DFT results

Within DFT (r2SCAN), a Ti(Si) (q = 0) center in monoclinic TiSiGe (P2/c) (supercell size: 24 atoms) is found to have an electronic density of states near the Fermi level (within about 0.4 eV) of 0.440 states/eV per atom.
trigonal SrAl2Si2 (P-3m1) was studied in LAK, where its electronic density of states near the Fermi level (within about 0.4 eV) equals 0.066 states/eV per atom.
Within DFT (r2SCAN), rhombohedral Sn3Si5 (R3m) is found to have an electronic density of states near the Fermi level (within about 0.4 eV) of 0.032 states/eV per atom.
A Cd(In) center in hexagonal Ni3InBi (P-6m2) (1 out of 6) was studied in TPSS, where its electronic density of states near the Fermi level (within about 0.4 eV) equals 0.695 states/eV per atom.
Within DFT (LDA), a neutral W-on-Mo antisite in TaWMo2Se8 (P-6m2) (36-atom cell) is found to have an electronic density of states near the Fermi level (within about 0.4 eV) of 0.202 states/eV per atom.
Within WC, Y substituting for Ca in CaCuO2 (P4/mmm) (1 in 8) is found to have an electronic density of states near the Fermi level (within about 0.4 eV) of 0.173 states/eV per atom.
An Au(Ru) center in tetragonal TaRuCoAl (P4mm) (1 out of 8) was studied in r²SCAN+rVV10, where its electronic density of states near the Fermi level (within about 0.4 eV) equals 0.589 states/eV per atom.
Within DFT-PBEsol, tetragonal PtPdAl2 (P4/mmm) is found to have an electronic density of states near the Fermi level (within about 0.4 eV) of 0.335 states/eV per atom.
trigonal SnSi3C2Ge2 (P3m1) was studied in DFT-PBE, where its electronic density of states near the Fermi level (within about 0.4 eV) equals 0.128 states/eV per atom.
A N(S) center (next to 3 Nb) in trigonal NbSnS2Se2 (P3m1) (1 out of 8) was studied in PBE+D3(BJ), where its electronic density of states near the Fermi level (within about 0.4 eV) equals 0.327 states/eV per atom.
insizwaite (platinum dibismuthide) was studied in DFT (r2SCAN), where its electronic density of states near the Fermi level (within about 0.4 eV) equals 0.329 states/eV per atom.
Within DFT (r2SCAN), Ca2Cu (Pnma) is found to have an electronic density of states near the Fermi level (within about 0.4 eV) of 0.718 states/eV per atom.